Computed values

| crystal | symmetry | case | theory | remark | result |
|---|---|---|---|---|---|
| As2Se3 with an amorphous structure | - | one N2 molecule, at the bottleneck of one simulation cell, centered 2.19 Å from the nearest atom of the unperturbed glass, shortest guest–host contact N···As 2.99 Å | PBE0-D3(BJ) on r²SCAN+rVV10 geometries | not checked against measurements; a learned potential made the glass; what the saddle joins is unconfirmed; the barrier is only a lower bound for its path | gas permeation barrier, taken as the maximum insertion energy along the easiest path through the glass with respect to the free gas 0.86 eV; diffusion energy barrier ΔE_diff (top of the easiest pathway through the glass, with the lowest-energy site as zero) 0.85 eV |
| cation-terminated In0.5Ga0.5As(001) capped with Al2O3 | - | As atom (bonded to 1 Si at 2.52 Å, 1 Ga at 2.59 Å and 2 In at 2.63 to 2.67 Å; bonded to the added Si; 1.9 Å into the In0.5Ga0.5As from the interface) at a Ga dangling bond (backed by two As and one O) with Si in place of the Ga (charge +1; spin moment 1 μB; 0.5 Å into the In0.5Ga0.5As from the interface) in a stack | HSE06 ΔSCF | atoms' shifts narrowly missed their lab check; one small model of the interface; the alloy is an ordered stand-in; the mean of any spin-split line; the defect has rebonded away from its first site | As 3d binding energy shift referenced to the average in the interior of defect-free In0.5Ga0.5As 0.67 eV |
| amorphous gallium zinc oxide with an atomic Ga:Zn ratio of 1:5 | - | Ga atom (bonded to 4 O at 1.81 to 1.93 Å), no defects, quench #3 | r²SCAN | such values missed their lab check; a learned potential made the glass | C_Q(⁷¹Ga) -19.7 MHz; ηQ 0.79 |
| cubic Al1 Sc1 | Pm-3m, #221 | free-standing 0.47 nm diameter [100] nanowire, 3-atom Al2Sc repeat unit | RPBE on rescaled r²SCAN geometries | this method missed its lab check on elements' work functions; the relaxation wasn't fully converged | work function Φ 3.37 eV |
| reaction HCOOH* → HCOO* + H* on Ru(0001) precovered with 1.3 hfac per nm² | - | 1.59 nm² cell, hfac: hexafluoroacetylacetonate | harmonic transition-state theory on optB88-vdW//rev-vdW-DF2 | the same calculation in rev-vdW-DF2 missed its lab check on clean surfaces' barriers; an adsorbed state may be short-lived | lg(k_fwd/s⁻¹) at 200 °C 9.0; lg(k_fwd/s⁻¹) at 300 °C 9.8; lg(k_fwd/s⁻¹) at 400 °C 10.3 |
| a-SiOC (9 at.% C, H-free, Si42C10O64 supercell) | - | reaction Si-C + HCl → Si-Cl + H-C of one molecule with one Si-C bond, one representative site: d(Si–C) = 1.89 Å, attacked Si neighbors 2 O + 2 C, leaving C neighbors 4 Si, ∠Si–C–Si = 82°, 112°, 120° from this bond | r²SCAN+rVV10 | not checked against measurements; the glass is a bond-switching model | E(pre-reaction complex) − E(empty glass) − E(free molecule) -0.44 eV |
| gaseous Mo(EtCp)(CO)(NO) | - | name: carbonyl(ethylcyclopentadienyl)(nitrosyl)molybdenum | G0W0@ωB97X-D3(BJ)//ωB97X-D3(BJ) | not checked against measurements | vertical ionization energy from occupied level 19 (counted from the HOMO, degenerate levels as one) 20.6 eV; vertical ionization energy from occupied level 20 (counted from the HOMO, degenerate levels as one) 22.8 eV; vertical ionization energy from occupied level 21 (counted from the HOMO, degenerate levels as one) 24.9 eV; vertical ionization energy from occupied level 22 (counted from the HOMO, degenerate levels as one) 27.3 eV; vertical ionization energy from occupied level 23 (counted from the HOMO, degenerate levels as one) 33.5 eV; vertical ionization energy from occupied level 24 (counted from the HOMO, degenerate levels as one) 34.3 eV |
| a free-standing (001) film of 6 cation layers cut from antipolar orthorhombic (Pbca) Hf0.5Zr0.5O2 | - | indexed on a 10.0 × 5.2 × 5.1 Å cell, Hf and Zr in alternate planes, bare, doped with 2 La for Hf and 1 O vacancy per 53 Å² cell, dopants in the second cation layer | r²SCAN+rVV10 | not checked against measurements | average ECN of La 8.0; average La bond length 2.482 Å; average atoms-in-molecules (AIM) charge on lanthanum 2.16 e; shortest interatomic distance d(La–La) 4.57 Å; closest La-to-O-vacancy distance 1.37 Å; mean bond-vector change far from the dopant atoms 0.03 Å |
| amorphous Ga-Zn oxide (Ga:Zn = 2:1) | - | O atom (neighbours Ga at 1.84 Å (which has 4 O), Ga at 1.87 Å (4 O), Ga at 1.95 Å (5 O)), defect-free, quenched sample 4 | r²SCAN ΔSCF | not checked against measurements; a learned potential made the glass | ΔBE(O 1s) relative to the O mean in the defect-free film 0.22 eV |
| Au | Fm-3m | Bi migration by the vacancy mechanism, on Au's site, paired with a vacancy of Au | r²SCAN | - | net atomic charge of Bi from Bader analysis, lowest-energy state 0.78 e; Bi magnetic moment in the lowest-energy configuration 0 Bohr magnetons; ground-state relaxation volume 3.6 Å3; closest Bi-Au contact in the lowest-energy structure 2.91 Å |
| InSb (F-43m) with Zn replacing 1.56% of the In atoms (2.3×10²⁰ cm⁻³) | - | periodically arranged neutral impurities, cell dimensions from r2SCAN+rVV10 for the undoped crystal, no spin-orbit interaction | r²SCAN | the same calculation in HSE06 missed its lab check | calculated doping-induced change in the separation of the host-like conduction and valence band edges -0.002 eV |
| solid Os(C7H10)(C6H6) (C7H10 has SMILES CC1=CCCC=C1) | - | molecular crystal, space group P212121, 4 formula units per primitive cell, hypothetical packing copied from the Ru analogue | rev-vdW-DF2 | this method missed its lab check on differences between like compounds; probably too high, as the crystal has no thermal expansion or disorder | subl. entropy (298 K, 1 bar) 210 J/(mol K) |
| Ho-doped tetragonal (P42/nmc) Hf0.5Zr0.5O2 with Ho on 12.5% of cation sites and compensating vacancies on 3.12% of O sites | - | no applied stress, one SQS realization with cell contents Hf14Zr14Ho4O62 | HSE06 on r²SCAN+rVV10 geometries | not checked against measurements; 4f levels left out | calculated Eg (counting any defect levels) 5.7 eV |
| ScAl7N8 | Cm | interstitial Mo, an ordered alloy | r²SCAN | the spin is unsure; a lower state may be missing | Mo site-projected magnetic moment inside the PAW augmentation sphere, defect charge -3 1.28 Bohr magnetons |
| α-cristobalite SiO2(101) with 4.9 single silanols per nm² | - | band of the Si-O stretch of OH bonded to Hf and Si (one mode per cell) at the reacting site after the step O-HfCl3* + iPrOH → O-HfCl2(OiPr)* + HCl (earlier: HfCl4 binds at O-H and loses Cl as HCl), 1.6 nm² cell | r²SCAN+rVV10 | such values missed their lab check in r2SCAN+rVV10; the product may have lower forms | band position (harmonic approximation) 843 1/cm |
| β-Si3N4(0001) with 6.0 × 10¹⁴ NH2/cm² and 6.0 × 10¹⁴ NH/cm² | - | etch step (*N)2(*NH)Si(CH3) + HCl(g) → (*N)2(*NH)SiCl + CH4(g) (HCl replacing CH3), in-plane cell area of 1.50 nm² | RPBE//r²SCAN+rVV10 | not checked against measurements | reaction energy from separated reactants to separated products -1.26 eV; E(adsorbed products) − E(separated reactants) -1.18 eV; desorption energy E_des of the volatile product -0.08 eV |
| Hf1 O4 Zr1 | Pc, #7 | Ta–H defect pair (Ta_Hf–H_i), polar orthorhombic phase, Hf and Zr in alternate (001) planes, charge 0, atom: Ta with 1 H at 1.78 Å and 7 O at 1.99 to 2.23 Å, part of the defect | HSE06 ΔSCF on r²SCAN geometries | such values missed their lab check, which had only other elements; the frozen core may make Ta's shifts 10 to 20% too large | Ta 4f BE shift referenced to the tantalum-on-hafnium defect with charge +1 -0.87 eV |
| O-deficient site (V_O) with added H close to the a-La2O3/a-SiO2 interface | - | 6.0 Å into the a-SiO2 from interface 1 | HISS | one site in one model; includes a wider rearrangement of the stack; not checked against measurements | energy gain on capture of a free H atom (positive if bound) without change of the charge state +1 4.31 eV; energy gain on capture of a free H atom (positive if bound) without change of the charge state -1 4.44 eV; binding energy of H relative to a free H atom (positive if bound), Fermi level at midgap of amorphous La2O3 1.98 eV; Eb(H) at EF = EC of a-La2O3 (vs. free H atom, Eb > 0 means bound) 2.88 eV |
| thermal ALD of CuAl2 on Al-terminated θ-CuAl2(001) from Cu(hfac)(cod), then Al(CH3CH(CH2)CH3)3 | - | doses: 10 Pa for 2 s then 100 Pa for 10 s, with 5 s purges, cod: 1,5-cyclooctadiene, hfac: hexafluoroacetylacetonate | a mean-field microkinetic model on optB88-vdW//rev-vdW-DF2 (worse than guessing on published processes) | this model missed its lab check; the precursor already loosens a ligand as it lands; the model has no sink for the precursor's carbon, so any that stays limits growth; saturation is unsure, as dense layers rebuild the surface; no growth of CuAl2, with solid C favoured; that may be false, as this functional puts deposition too far uphill; the co-reactant alone keeps depositing its own metal | net areal density of Al atoms added per cycle at 200 °C 0.00 atoms/nm²; net areal density of Cu atoms added per cycle at 200 °C 0.00 atoms/nm²; net areal density of Al atoms added per cycle at 300 °C 0.00 atoms/nm²; net areal density of Cu atoms added per cycle at 300 °C 0.00 atoms/nm² |
| antipolar orthorhombic (Pbca) ZrO2 with Zn on 3.12% of the cation sites and compensating vacancies on 1.56% of the O sites | - | clamped to the polar phase's (001) plane at -2% biaxial strain, in its own lowest orientation, one quasi-random Zr31ZnO63 cell | HSE06 on r²SCAN+rVV10 geometries | not checked against measurements | calculated Eg (counting any defect levels) 5.1 eV |
| wurtzite GaN | - | F–F defect pair (F_i–F_i), charge -1, Cs symmetry, further mode above the host's phonon bands: the 2nd highest of 3, largest on an N with 4 Ga as neighbours | r²SCAN | - | harmonic wavenumber ν̃ 767 1/cm |
| interstitial F at the metastable form of the coincidence interface of Si-terminated NiSi2(111) with N-terminated TiN(111) | - | area per solute 0.88 nm², supercell with 7:12 surface cells, rotation angle 10.9°, in-plane strains in TiN of -2.8% and -2.8% | r²SCAN | not checked against measurements; an idealized interface, with no sites tried inside the TiN; the clean interface may be only metastable; the fracture surfaces are metastable; the conductor would break within itself first | bulk-to-free-surface segregation energy of an interstitial solute, bulk NiSi2 to NiSi2 fracture surface (negative ⇒ segregation favoured) -4.40 eV |
| the reaction Ir(cod)(Cp)* + O* → Ir(cyclo[CCHCHCHCH])(cod)* + OH* on Ir(211) | - | cod: 1,5-cyclooctadiene | r²SCAN+rVV10//rev-vdW-DF2 | this method puts whole depositions too far uphill; an adsorbate's ring lies on the surface, and has nearly left its metal | ΔEr (each adsorbed species calculated separately) -1.35 eV |
| Si4O5N2-on-silicon system with (001) substrate orientation | - | interstitial H (charge -1; 1.0 Å into the Si from the interface; nearest its centre are H at 0.0 Å, Si at 1.5 Å and O at 2.4 Å) in a stack | PBEsol on HSE06 geometries | atoms' shifts narrowly missed their lab check; one small model of the interface; a bond of the stack has broken | defect-induced Si 2p core-level binding-energy shift without final-state effects, for an individual atom 1.5 Å from the defect centre -0.47 eV; defect-induced O 1s core-level binding-energy shift without final-state effects, for an individual atom 2.4 Å from the defect centre -0.35 eV; defect-induced Si 2p core-level binding-energy shift without final-state effects, for an individual atom 2.7 Å from the defect centre -0.31 eV; defect-induced Si 2p core-level binding-energy shift without final-state effects, for an individual atom 2.9 Å from the defect centre -0.39 eV; defect-induced initial-state Si 2p binding-energy shift for one atom 3.0 Å from the defect center (lower-valued of 2 site types at that distance) -0.80 eV; mean initial-state Si 2p core-electron binding energy shift (ΔCEBE) induced by the defect on 3 atoms lying 3.0 Å from its centre, the higher in value of 2 classes at that radius -0.28 eV |
| O-deficient site (V_O) with added H close to the a-Al2O3/a-SiO2 interface | - | 2.1 Å into the a-Al2O3 from interface 1 | HISS | one site in one model; not checked against measurements | energy gain on capture of a free H atom (positive if bound) without change of the charge state +1 3.83 eV; energy gain on capture of a free H atom (positive if bound) without change of the charge state 0 2.33 eV |
| the reaction Ni(CH3N(CH2)CH2CH2N(CH3)CH3)Cl2* → NiCl2* + CH3N(CH2)CH2CH2N(CH3)CH3* on Al-terminated NiAl(100) | - | - | rev-vdW-DF2 | this method missed its lab check | activation energy (Ea) relative to the adsorbed reactant state 0.82 eV |
| CH3CH2CH2* → CH3CH2CH* + H* on the Si-terminated Mo5Si3(110) surface | - | - | r²SCAN+rVV10//rev-vdW-DF2 | not checked against measurements | ΔEr (each adsorbed species calculated separately) -0.15 eV |
| anatase TiO2 | I4_1/amd, #141 | N–N defect pair (N_O–N_O), charge +1, spin 1/2, about Cs symmetry, nucleus: Ti with 5 O at 1.93 to 2.01 Å and 1 N at 2.05 Å, 2.05 Å from the atom with the most spin | HSE | hardly checked against measurements for such a metal; this charge is never the stable one; much of the isotropic part may be the PAW potential's error; the orbital term is left out, and may be large | isotropic part of the ⁴⁷Ti hyperfine tensor 9.70 MHz |
| aqueous cleavage of the Al-O bond of Al(OH)2(H2O)-OSi(OH)3 (a cluster model of a silicate of Al) by acetic acid | - | 3 added explicit waters, c(etchant) = 1 mol/L, via initial addition of the new group to the metal | LC-ωPBE-D3(BJ)/SMD//B3LYP-D4 | this method missed its lab check; includes the metal's uptake of water; the metal may hold too few waters; forms with a further bridge, which can be much lower, were left out | Gibbs free energy of the product complex relative to the separated reactants at 25 °C -5.0 kJ/mol |
| cubic Al2 Au1 | Fm-3m, #225 | Y diffusion via vacancies, Al sublattice, paired with V_Al, rich limits at the elemental references or the onset of spontaneous vacancy formation, other compounds not considered | RPBE on r²SCAN geometries | the same calculation in r2SCAN missed its lab check; may not be converged with the cell's size; diffusion in real samples may be far faster | activation energy of diffusion with equilibrium vacancies, Au-rich 1.23 eV; activation energy of diffusion with equilibrium vacancies, Al-rich 1.86 eV |
| amorphous In-Ga-Zn oxide (In:Ga:Zn = 2:3:1) | - | Ga atom (bonded to 5 O; 3.07 Å from the defect) at an O vacancy (charge +2; the missing O was bonded to 1 In and 2 Ga; nearest metals Ga at 2.0 Å, In at 2.0 Å, Ga at 3.0 Å, Ga at 3.1 Å and Ga at 3.5 Å) | r²SCAN | such values missed their lab check; a learned potential made the glass | C_Q(⁷¹Ga) -11.7 MHz; ηQ 0.45 |
| a regular Si-Si bond with added H near the interface of SiO2 on relaxed Si0.25Ge0.75(001) | - | 0.7 Å into the Si0.25Ge0.75 from interface 2 | HSE | one site in one model; the passivant doesn't stay bonded at the defect; the defect moves or rebonds away from this site; its rebonding leaves an atom further out short of a bond; not checked against measurements | Eb vs. free H atom (EF = Ev + Eg/2 in Si0.25Ge0.75, > 0 if bound) 1.27 eV; binding energy relative to an isolated H atom with the Fermi level at the conduction band minimum of Si0.25Ge0.75 (positive = bound) 1.69 eV |